First-principles data

At the r2SCAN+rVV10 on rescaled r2SCAN geometries level, O trapped at a vacancy of Nb in niobium nitride (space group P-6m2, hexagonal) (O coordination: 2 Nb + 4 N, incl. E_f of the Nb vacancy, μ_O from O₂(g), μ_Nb from elemental Nb) (remark: not checked against measurements) shows a heat of solution without zero-point correction of 3.10 eV and a solution energy with zero-point vibrational energy (ZPVE) evaluated at the r2SCAN level of 3.15 eV.
At the r2SCAN+rVV10 on rescaled r2SCAN geometries level, a P interstitial defect (Pᵢ) in ditantalum nitride (space group P-31m, trigonal) (most stable, P-for-N kick-out, P surrounded by 6 Ta, host N relaxed off lattice sites, μ_P from PH₃ with loss of H₂) (remark: not checked against measurements; the lowest interstitial has a host atom off its site, which may take a high barrier to reach; in the undisturbed crystal it would dissolve less, bind to vacancies more strongly and perhaps move faster) shows a heat of solution without zero-point correction of 2.18 eV and a solution energy with zero-point vibrational energy (ZPVE) evaluated at the r2SCAN level of 2.03 eV.
At the r2SCAN level, an Ir interstitial defect (Irᵢ) in AlTi₂N (space group P6₃/mmc, hexagonal) (remark: not checked against measurements) shows a solution energy of Ir relative to bulk Ir of 0.62 eV.
At the RPBE on r2SCAN geometries level, a Re interstitial defect (Reᵢ) in tantalum nitride (space group P-6m2, hexagonal) (remark: not checked against measurements) shows a solution energy of Re relative to bulk Re of 13.07 eV.